According to DFT-r2SCAN, GdPtSb (space group P63mc) has a magnetic moment of 2.34 μB per atom.

According to DFT-PBEsol, KBaPtSb (space group Ama2) has a magnetic moment of 0.00 μB per atom.

At the DFT-HSE06 level, BaB2O3F2 (space group P321) shows a magnetic moment of 0.00 μB per atom.

At the r²SCAN+rVV10 level, KInBr3 (space group P-3) shows a magnetic moment of 0.00 μB per atom.